| Compound | Symmetry | System | Method | 3D migration barrier of interstitial H (HSE06) [eV] |
|---|---|---|---|---|
| tetragonal Ti2FeMnAcSr3O12 | I4_1/amd | ion: H, by: interstitial, directions: 3 | a search for hops corrected in HSE06 (with a learned potential, which alone relaxed some or all structures) | 0.34 |
| alpha-quartz GeO2 | P3_121 | - | a search for hops corrected in HSE06 (with a learned potential, which alone relaxed some or all structures) | 0.30 |